DFT results

interface of SrSnO3 with PbTiO3, strained to KTaO3 (001) by a dielectric-dependent hybrid + spin-orbit coupling (remark: this method failed a lab check: barrier for electrons) -> electron barrier from the first layer into the second -0.358 eV
interface of Ga0.125In0.875As with Al0.75In0.25As, strained to In0.625Al0.375As (001) by HSE06 + spin-orbit coupling -> electron barrier from the first layer into the second 0.969 eV, hole barrier from the first layer into the second 0.352 eV, calculated first layer's gap 0.362 eV, calculated second layer's gap 1.68 eV
interface of Al0.25In0.75As with Al0.75In0.25As, strained to InP (001) by HSE06 + spin-orbit coupling -> electron barrier from the first layer into the second 0.629 eV, hole barrier from the first layer into the second 0.246 eV, calculated first layer's gap 0.878 eV, calculated second layer's gap 1.75 eV
interface of In0.5Ga0.5As0.0625Sb0.9375 with In0.4375Al0.5625As0.6875Sb0.3125, strained to In0.125Al0.875Sb (001) by HSE06 + spin-orbit coupling -> electron barrier from the first layer into the second 0.111 eV, hole barrier from the first layer into the second 0.448 eV, calculated first layer's gap 0.239 eV, calculated second layer's gap 0.799 eV
interface of In0.125Ga0.875As0.8125P0.1875 with Ga0.5625In0.4375P, strained to GaAs (001) by HSE06 + spin-orbit coupling -> electron barrier from the first layer into the second 0.232 eV, hole barrier from the first layer into the second 0.421 eV, calculated first layer's gap 1.30 eV, calculated second layer's gap 1.95 eV
In0.9375Ga0.0625As/Al0.5Ga0.5As0.375Sb0.625 on InP(001) by HSE06 + spin-orbit coupling -> electron barrier from the first layer into the second 1.20 eV, hole barrier from the first layer into the second -0.206 eV, calculated first layer's gap 0.346 eV, calculated second layer's gap 1.34 eV
interface of CaSnO3 with PbSn0.75Zr0.25O3, strained to NdScO3 (001) by a dielectric-dependent hybrid + spin-orbit coupling (remark: this method failed a lab check: barrier for electrons) -> electron barrier from the first layer into the second -0.105 eV
In0.5Al0.0625Ga0.4375As/In0.3125Al0.6875As on InP(001) by HSE06 + spin-orbit coupling -> electron barrier from the first layer into the second 0.716 eV, hole barrier from the first layer into the second 0.251 eV, calculated first layer's gap 0.742 eV, calculated second layer's gap 1.71 eV
interface of GaSb0.25As0.75 with Ga0.8125In0.1875As, strained to In0.375Al0.625As (001) by HSE06 + spin-orbit coupling -> electron barrier from the first layer into the second -0.177 eV, hole barrier from the first layer into the second 0.215 eV, calculated first layer's gap 0.742 eV, calculated second layer's gap 0.780 eV
interface of GaN with Ga0.125Al0.875N, strained to Al0.625Ga0.375N (0001) by HSE06 + spin-orbit coupling -> electron barrier from the first layer into the second 1.16 eV, calculated first layer's gap 3.29 eV, calculated second layer's gap 5.13 eV
interface of GaSb0.625As0.375 with Al0.75In0.25As, strained to In0.28Ga0.72As (001) by HSE06 + spin-orbit coupling -> electron barrier from the first layer into the second 0.155 eV, hole barrier from the first layer into the second 1.06 eV, calculated first layer's gap 0.708 eV, calculated second layer's gap 1.93 eV
interface of GaSb0.4375As0.5625 with In0.5625Al0.125Ga0.3125As, strained to InP (001) by HSE06 + spin-orbit coupling -> electron barrier from the first layer into the second -0.325 eV, hole barrier from the first layer into the second 0.405 eV, calculated first layer's gap 0.690 eV, calculated second layer's gap 0.771 eV
interface of MgTe with Cd0.25Mg0.75Se0.25Te0.75, strained to CdTe (001) by HSE06 + spin-orbit coupling -> electron barrier from the first layer into the second -0.562 eV, hole barrier from the first layer into the second -0.147 eV, calculated first layer's gap 2.93 eV, calculated second layer's gap 2.23 eV
interface of Ag0.5K0.5NbO3 with CaSnO3, strained to KTaO3 (001) by a dielectric-dependent hybrid + spin-orbit coupling (remark: this method failed a lab check: barrier for electrons) -> electron barrier from the first layer into the second 1.05 eV
In0.1875Ga0.8125Sb/AlAs0.5Sb0.5 on GaSb(001) by HSE06 + spin-orbit coupling -> electron barrier from the first layer into the second 0.209 eV, hole barrier from the first layer into the second 0.686 eV, calculated first layer's gap 0.425 eV, calculated second layer's gap 1.32 eV
Ge/AlAs on GaAs(110) by HSE06 + spin-orbit coupling (remark: this method failed a lab check: barrier for electrons) -> electron barrier from the first layer into the second -0.000706 eV; vs expt.: the interface of Ge with AlAs: conduction band offset 0.55 eV (AlAs's edge is the higher, 300 K)